Computed values

Calculations on nickel at the Σ3 (110) twist boundary in body-centered cubic molybdenum (substitutional at the most compressed Mo site, one solute per 0.84 nm²) with DFT (r2SCAN) (remark: this method missed its lab check) yield a dopant or impurity segregation energy, bulk Mo substitutional site as zero (negative if trapped) of 0.03 eV.